DFT results

At the r²SCAN level, Zn4TeSe3 (space group No. 160) shows a calculated density of 5.38 g cm⁻³, an E_compound − E_competing phases of 23 meV/atom and a cohesive energy of the solid of 2.72 eV atom⁻¹.
At the r2SCAN+U level, Cu2YO4 (space group No. 15) shows a calculated density of 6.11 g cm⁻³ and an E_compound − E_competing phases of -43 meV/atom.
According to r²SCAN, AlY2 (space group No. 62) (no spin) has a calculated density of 4.24 g cm⁻³, a cohesive energy of the solid of 4.28 eV atom⁻¹ and an electronic density of states at the Fermi level N(E_F) of 0.784 per eV per atom. In experiments on AlY2 (Pnma), the density is 4.344 g/cm³ (X-ray density).
According to r²SCAN, Al3MnTa2 (space group No. 63) has a calculated density of 9.05 g cm⁻³, an E_compound − E_competing phases of -47 meV/atom, a cohesive energy of the solid of 5.36 eV atom⁻¹ and an electronic density of states at the Fermi level N(E_F) of 0.33 per eV per atom.
According to r²SCAN, AlNi2Er2 (space group No. 71) has a calculated density of 8.84 g cm⁻³, an E_compound − E_competing phases of -10 meV/atom and an electronic density of states at the Fermi level N(E_F) of 0.55 per eV per atom.
At the r²SCAN level, Zr3TiCu2 (space group P4mm) shows a calculated density of 6.80 g cm⁻³, an E_compound − E_competing phases of 15 meV/atom, a cohesive energy of the solid of 5.03 eV atom⁻¹ and an electronic density of states at the Fermi level N(E_F) of 0.54 per eV per atom.
At the r2SCAN+rVV10 level, Na2Sn2O3 (space group I213) shows a calculated density of 4.89 g cm⁻³, an E_compound − E_competing phases of 138 meV/atom and a cohesive energy of the solid of 4.09 eV atom⁻¹.
According to r2SCAN+U, YVO3 (space group Pnma) has a calculated density of 5.53 g cm⁻³.
At the rev-vdW-DF2 level, CuLuSb2 (space group No. 129) shows a calculated density of 9.17 g cm⁻³, an E_compound − E_competing phases of 18 meV/atom and an electronic density of states at the Fermi level N(E_F) of 0.33 per eV per atom.
According to r2SCAN+D4, C4H6O3N2 (space group No. 19) has a calculated density of 1.60 g cm⁻³ and an E_compound − E_competing phases of 399 meV/atom.
According to rev-vdW-DF2, Sb2TeS2 (space group No. 12) has a calculated density of 5.20 g cm⁻³ and an E_compound − E_competing phases of 38 meV/atom.
At the r²SCAN level, ZnSr2TeO6 (space group No. 14) shows a calculated density of 6.14 g cm⁻³, an E_compound − E_competing phases of 5 meV/atom and a cohesive energy of the solid of 4.66 eV atom⁻¹.